Compound, Space group, Case, Method, Mean NN distance [Å], min. O–1NN distance [Å], First-shell O bond distance (max.) [Å]
ZnO, F-43m, "(001) plane strained biaxially by +2%, remaining dimensions unchanged", DFT-PBEsol, 1.997, 1.997, 1.997